Computed values

crystal & space group & case & functional & remark & result \\
\hline
TcTa₃ & P4/nmm, No. 129 & (1 1 8) slab & r2SCAN & - & work function 3.82 eV \\
Al₇ScN₈ & P3m1, No. 156 & - & r2SCAN & - & B_0 199 GPa \\
FeNiP6 & C2/m & - & r2SCAN & - & E_f -0.40 eV/atom \\
FeW₂V₂B₄ & C2/m, No. 12 & - & r2SCAN & - & B_0 305 GPa \\
Sc₂O₂S & P6₃/mmc, No. 194 & - & r2SCAN, harmonic & - & minimum optical phonon frequency at q = 0 (r2SCAN, imaginary given as negative) 99 cm⁻¹; maximum Γ-point phonon frequency ω_max (r²SCAN, no non-analytic term correction) 623 cm⁻¹; ω_min at cell-doubling q-points (r2SCAN, negative if imaginary) 61 cm⁻¹; r2SCAN imaginary soft-mode frequency (most negative value, 0 if none) 0 cm⁻¹; r²SCAN maximum phonon frequency ω_max 623 cm⁻¹; average phonon frequency ⟨ω⟩ calculated with r2SCAN 334 cm⁻¹ \\
FeVF4 & Cmmm & temperature: 300 & Boltzmann equation in r2SCAN+U & without scattering by spins & average lattice thermal conductivity at room temperature (r2SCAN+U) 10.0 W/(m·K); κ_lat along the lowest-conductivity axis (T = 300 K, BTE, r²SCAN+U) 7.68 W/(m·K); lattice thermal conductivity anisotropy κ_max/κ_min at room temperature (r2SCAN+U, BTE) 1.85 \\
Co₅Ge₃ & P6̄2m, No. 189 & spin polarization neglected & r2SCAN & - & E_f 0.10 eV/atom \\
Li2Sn2Te3 & R-3m & - & r2SCAN+rVV10 & - & magnetic moment 0.00 Bohr magnetons per atom \\